First-principles data

* orthorhombic Sc₂AgSe (space group Cmcm): r2SCAN meta-GGA shear modulus 39.4 GPa, elastic modulus (E) 103 GPa, ν 0.30, calculated density 5.56 g/cm^3, bulk modulus 85.9 GPa, universal anisotropy index (5G_V/GR + KV/KR − 6) 1.1
* orthorhombic Y₂AlTe (space group Cmcm): r2SCAN+rVV10 shear modulus 40.5 GPa, elastic modulus (E) 101 GPa, ν 0.25, calculated density 5.11 g/cm^3, bulk modulus 66.9 GPa, universal anisotropy index (5G_V/GR + KV/KR − 6) 0.74